Simulation summary

Task: estimate the RPA@r2SCAN result for zinc-blende BP [F-43m].
Answer: enthalpy of formation -0.52 eV/atom
Experiment gives it a formation enthalpy of -27.6 kcal/mol (cubic, 298 K).

Task: estimate the DFT (LDA) result for monoclinic ZrTe3 [No. 11] (remark: doubtful: it includes the strain energy of another functional's geometry).
Answer: enthalpy of formation -0.73 eV/atom

Task: estimate the DFT-PBEsol result for orthorhombic LuTaO4 [No. 36].
Answer: enthalpy of formation -3.22 eV/atom

Task: estimate the DFT-PBEsol result for monoclinic Y2Ge2O7 [No. 12].
Answer: enthalpy of formation -2.67 eV/atom